| Compound | Symmetry | System | Functional | Lattice constant a [Å] | Lattice constant c [Å] | Mean distance from the doped site to its 3 nearest neighbours [Å] | Change in volume per atom [%] |
|---|---|---|---|---|---|---|---|
| Hf3TiAl2C2 | P3m1 | Zr substituting for Ti, 1 in 4 | r²SCAN | 3.232 | 14.22 | 2.277 | 1.324 |